DFT results

Q: What does transition-state theory with Eckart tunneling on r2SCAN-D4//ωB97X-D3(BJ) (ωB97X-V for some structures) give for the homogeneous gas reaction in which MoBr4 oxidatively adds CH3CH2I to afford Mo(C2H5)Br4I (remark: the same calculation in ωB97M-V missed its lab check on rates; spin-contaminated; needs a change of spin, so may be far slower; may be far slower at low pressure; a path in another spin may be far faster; backside and radical paths weren't searched)?
A: The log10 of the high-pressure-limit rate constant (cm³ molecule⁻¹ s⁻¹) for the singlet pathway at 100 °C is -32.3, the log10 of the high-pressure-limit rate constant (cm³ molecule⁻¹ s⁻¹) for the singlet pathway at 200 °C is -28.6, the log10 of the high-pressure-limit rate constant (cm³ molecule⁻¹ s⁻¹) for the singlet pathway at 300 °C is -26.2 and the log10 of the high-pressure-limit rate constant (cm³ molecule⁻¹ s⁻¹) for the singlet pathway at 400 °C is -24.5.

Q: What does HSE06 hybrid DFT give for H interstitial in amorphous In-Si-Zn-O (In:Si:Zn = 3:1:2) (Fermi level at the conduction band minimum, against ½H2) (remark: a learned potential made the glass; not checked against measurements)?
A: The σ of the defect formation energy E^f over all sampled sites for q = +1 is 0.30 eV and the standard deviation σ of the site-resolved formation energies at charge -1 (hydridic H only at charge -1) is 0.41 eV.

Task: estimate the RPBE ΔSCF on r2SCAN+rVV10 geometries result for a C atom (bonded to 2 H, N and C; one of 2 alike) of intact adsorbed SiH3(NEt2) on bare Mo(110) slab (coverage 0.89 per nm²) (remark: not checked against measurements; at best metastable, as a reacted form is lower).
Answer: core-level C 1s binding-energy shift (relative to C bonded to 2 H, N and C in gaseous SiH3(NEt2), after adding the adsorbate-free surface's work function) -1.37 eV

Task: estimate the RPBE//rev-vdW-DF2 result for N(CH3)2(a) → CH3NCH2(a) + H(a) on Si-terminated Mo3Si(110) predosed to a coverage of 8.9 C atoms/nm² (1.35 nm² cell) (remark: the barrier may be too high, as the path starts above the reactants' lowest state; the surface itself rearranges; the layer rearranges into a higher form than its reference, and a lower one may exist; may include a further rebuilding of the surface).
Answer: change in transition-state energy from the clean surface, with both energies relative to the gas -0.07 eV

Q: What does r2SCAN meta-GGA give for (111) cleavage through a layer of interstitial Ni in cubic Si [Fd-3m] (1.95 Ni per nm² or 1 per 4 primitive cells of the plane, neutral cell, cut between atomic planes 2.36 Å apart)?
A: The maximum local magnetic moment at a rigid opening of 2.2 Å is 0.79 μB and the largest site magnetic moment with the two halves moved rigidly far apart is 0.90 μB.

Task: estimate the HSE06 hybrid DFT result for a Si dangling bond (backed by three Si) with added O near the interface of SiO2 on Si0.75Ge0.25(001) strained to Si (0.8 Å into the Si0.75Ge0.25 from interface 2) (remark: one site in one model; shallow levels aren't counted; a lower structure may be missing; the passivant also bonds to other atoms).
Answer: charge state stable throughout the band gap of Si0.75Ge0.25 -1 e

Q: What does HSE06 on r2SCAN geometries give for an In atom (bonded to 4 O; 3.73 Å from the defect) at an O vacancy with one H 4.2 Å away (charge -1; as H on metal; the missing O was bonded to 2 In and 1 Zn; the metals nearest to the vacant site are In at 1.6 Å, In at 1.8 Å, Zn at 2.2 Å, Zn at 2.6 Å and In at 3.4 Å) in low-density amorphous InGaZnO4 (5.24 g/cm³) (remark: such values missed their lab check, which had only other elements; a learned potential made the glass; metals trap two of the electrons, and in HSE06 such forms are almost never as stable as charge +1)?
A: The C_Q(¹¹⁵In) is 282 MHz.

Q: What does r2SCAN meta-GGA give for a Ta atom (bonded to 6 N at 2.05 to 2.29 Å and 2 Ta at 2.74 to 2.79 Å; 4.2 Å into the electrode from the electrode's outer plane) in a stack of TaN(001)/amorphous Al2O3/TaN(001) (remark: one small model of the interface; the stack has a lower, rebuilt form)?
A: The ground-state Bader charge of Ta is 1.77 e.

Q: What does optB86b-vdW on r2SCAN geometries give for Pd in solid solution in tetragonal Nb4N3 [I4/mmm] (rich limits set by the pure elements or spontaneous vacancies, ignoring other compounds) (remark: the same calculation in r2SCAN missed its lab check)?
A: The equilibrium activation energy Q for diffusion via Nb vacancies in the Nb-rich limit, measured from its lowest-energy site is 5.11 eV and the N-rich equilibrium activation enthalpy of diffusion via V_Nb, with its most stable site as the zero of energy is 3.10 eV.

Q: What does PBE0-D3(BJ)/SMD//B3LYP-D4 give for aqueous-phase Si–C scission by HF in the Si(OH)3-CH2SiH3 cluster model of SiC or SiCO (6 further explicit waters, etchant at 1 mol/L, dissociative path) (remark: this method missed its lab check)?
A: The Gibbs free energy of the reactant complex relative to the separated reactants at 25 °C is 10.4 kJ mol⁻¹, the ΔG(TS1) vs. separated reactants (H transfer, 25 °C) is 146.6 kJ mol⁻¹, the free energy ΔG of the first reaction intermediate (scissile bond intact) relative to the separate reactants at 25 °C is 138.5 kJ mol⁻¹, the Gibbs free energy of TS2 (Si–C bond cleavage with 2 H transfers) relative to the separated reactants at 25 °C is 154.3 kJ mol⁻¹, the ΔG of IM2 relative to isolated reactants at 25 °C (bond broken, vacated site empty) is 124.0 kJ mol⁻¹ and the Gibbs free energy change from the separated reactants to the product complex at 25 °C is -72.1 kJ mol⁻¹.

Task: estimate the r2SCAN+rVV10 result for Ca single atom on freestanding 1H-MoS2 (monolayer) with a 21.8° tilt grain boundary of 5-7 dislocation cores and Mo-Mo bonds (where it lands, in a periodic sheet of 120 atoms) (remark: the cell has a second, opposite boundary).
Answer: highest occupied level relative to vacuum on the atom side -5.01 eV and ε_LUMO relative to E_vac on the atom's side -4.76 eV

Q: What does r2SCAN+rVV10 give for the etch step (*AsH)(*F)GaF2 → the surface without it + GaF3(g) (GaF3 leaving; once the site has reacted with 3 HF) on unpassivated GaAs(110) surface (1.35 nm² cell) (remark: not checked against measurements; it's only for a move to another site)?
A: The ΔEr with products still adsorbed is 0.04 eV.

Task: estimate the HSE06 hybrid DFT result for substitutional N on an O site with added H near the amorphous Al2O3/amorphous In3GaZn2O8 interface (2.4 Å into the amorphous In3GaZn2O8 from interface 1) (remark: one site in one model; includes a wider rearrangement of the stack; its depth differs with its charge; the passivant doesn't stay bonded at the defect; not checked against measurements).
Answer: reaction energy for defect passivation using H2 molecules as source or sink of atoms, Fermi level at the middle of the amorphous In3GaZn2O8 band gap (exothermic negative) -0.82 eV

Q: What does rev-vdW-DF2 give for atomic I adsorbed on Ni-terminated δ-Ni2Si(100) (axes b < a < c) precovered with 22.9 Ni per nm² (1.05 nm² cell)?
A: The nearest-neighbour I_ads–Ni_surf distance is 2.60 Å.

Task: estimate the DFT (PBEsol) result for polar orthorhombic ZrO2 (space group Pca2_1) with 3.12% of the cations replaced by Si and 3.12% by Ti (stress-free, one quasi-random Zr30SiTiO64 cell) (remark: not checked against measurements; the polar phase is strongly distorted).
Answer: mean optical dielectric constant 5.49

Task: estimate the rev-vdW-DF2 result for an ordered monolayer of the thiol C12H26S (R-SH → RS* + ½ H2, R = dodecyl) on adsorbate-free Ru(10-10) surface (4.36 molecules per nm², 1 per cell).
Answer: number of gauche defects in the chains 0 per cell, average number of bonds to the surface 2 per molecule and mean d(S_mol–Ru_surf) 2.35 Å

Q: What does PBE0-D3(BJ)//ωB97X-D3(BJ) give for gaseous Mo(OOH)Br3 (remark: the singlet is spin-contaminated, so the true gap may be twice this)?
A: The singlet–triplet splitting E(S) − E(T) is 33.6 kJ mol⁻¹.

Task: estimate the HISS result for a Sr atom occupying a Zr lattice site in monoclinic ZrO2 (net spin 2 μB at charge +2 and 1 μB at charge +1, in a metastable form at charge +1) (remark: the same atoms are lower as another defect; from an extrapolated curve; such values missed their lab check).
Answer: E_rel (q = +2, from the q = +1 geometry) 1.42 eV and electron–phonon coupling strength (Huang–Rhys factor) in charge state +2, from the geometry of charge state +1 36

Q: What does HSE06 hybrid DFT give for interstitial O near the interface of SiO2 on the polar faces of GaN (5.1 Å into the GaN from interface 2, the N face, (000-1), of GaN against SiO2, bonded to 4 Ga at charge +2, bonded to 3 Ga at charge -2) (remark: one site in one model; the defect moves or rebonds away from this site)?
A: The net spin magnetic moment in charge state +2 is 2 μB, the shortest bond distance from the O atom, to a neighbouring Ga, charge state +2 is 1.952 Å, the IAO-based partial atomic charge on O at total charge +2 is -0.70 e and the largest Hirshfeld atomic magnetic moment, on N, in charge state +2 is 0.74 μB.

Q: What does B3LYP-D4/C-PCM give for the first TS of aqueous H2SO5-mediated Si-Si bond oxidation in the silicon model cluster SiH(SiH3)(OH)-SiH3 (3 further explicit waters, etchant at 1 mol/L, its parts already together, multistep oxidation; at this point: Si-O forms and H transfer)?
A: The Si–Si_LG distance (LG: leaving group) is 2.347 Å, the magnitude of the imaginary wavenumber is 292 cm-1, the bond-forming Si–O distance is 2.134 Å and the forming bond–leaving group bond angle is 88 deg.

Q: What does r2SCAN molecular dynamics give for one impact of a neutral 25 eV He atom on bare W(100) (incident along the normal, on a line that passes 1.18 Å from W at the top and 1.79 Å from W at the top, slab at 0 K, depths below the host's highest atom, negative above it) (remark: one trajectory, not a mean)?
A: The kinetic energy of the projectile at t = 212.7 fs is 7.02 eV.

Q: What does PW6B95-D3(BJ)//ωB97X-D3(BJ) give for the protolytic ligand substitution of RhCl(CO)2(g) with CH3C(O)OH(g) that produces Rh(CH3C(O)O)(CO)2(g) and releases HCl(g) (remark: the same calculation in ωB97M-V missed its lab check on activation energies)?
A: The enthalpy of activation at 298 K (singlet pathway, from separated reactants) is -21.0 kJ mol⁻¹.

Task: estimate the BEEF-vdW on rescaled rev-vdW-DF2 geometries result for F out-diffusion at Al-terminated Al3Ti(110) (1.4 F atoms/nm², from its most stable site 2.15 to 5 Å deep to that up to 2.15 Å deep) (remark: not checked against measurements).
Answer: Ea (overall, without ZPE) 0.00 eV

Task: estimate the RPBE at r2SCAN's lattice result for the complex formed by a N atom occupying an O lattice site and an Al monovacancy in rhombohedral AlLaO3 (charge +2, C1 symmetry, local vibrational mode: the 2nd highest of 3 found about its light atoms, an asymmetric O-N-O stretch) (remark: its lab check passed, but had no case like this).
Answer: harmonic vibrational wavenumber 1144 cm-1